1. MgZr9In2 (P4/mmm, tetragonal), neutral In vacancy (V(In)), 24-atom host supercell, chemical potentials taken from the elemental phases: r²SCAN formation energy E_f 4.13 eV
2. Hf4GaSi (I422, tetragonal): PBEsol incompressibility 137 GPa
3. BaSr2O (Fd-3m, cubic), K substitutional on Sr (K(Sr)), 1/16 substitution: r²SCAN (remark: doubtful: the moment doesn't fit the electron count, so bands are partly filled on this k-mesh) total spin moment per cell 4.551 Bohr magnetons, maximum site-projected spin moment 0.210 Bohr magnetons
4. MgSO4 (110) (I4_1/amd, tetragonal), 11.6 Å thick: LAK calculated smallest valence-to-conduction band gap at the same k-point 6.000 eV
5. Ge5SSe3Te (11-20) (R3m, rhombohedral), 5.9 Å thick: LDA E_vac − E_CBM 4.50 eV
6. SbP5 (Cm, monoclinic), neutral P vacancy (V(P)) (site 2 of 5), Sb-rich environment, 60 atoms per supercell: rVV10 formation energy E_f 1.25 eV
7. LaIr3Pt2 (P6/mmm, hexagonal): TM DOS near E_F (about ±0.4 eV) 0.827 states/eV per atom
8. Zr2Ni2Sn (100) (P4_2/mnm, tetragonal), 7.0 Å thick: HSE06 calculated band gap 0.00 eV
9. V4Cr (R-3m, rhombohedral), neutral Cr vacancy (Vac(Cr)), V-rich environment, 35 atoms per supercell: HSE06 (remark: doubtful: it includes the strain energy of another functional's geometry) formation energy E_f 2.67 eV
10. Sn5HgSe6 (C2/m, monoclinic), neutral Sn vacancy (V(Sn)) (site 1 of 3), 36-atom host supercell, chemical potentials taken from the elemental phases: LDA formation energy E_f 0.58 eV
11. GeSi3 (Pmm2), neutral Ge-on-Si antisite (next to 1 Ge and 3 Si), 32-atom cell, Ge-rich: vdW-DF-cx (remark: doubtful: it includes the strain energy of another functional's geometry) formation energy E_f 0.12 eV
12. Ta2RuPdSn2 (I-42d, tetragonal): PBEsol (remark: doubtful) hole effective mass (harmonic mean over directions) 0.971 m_e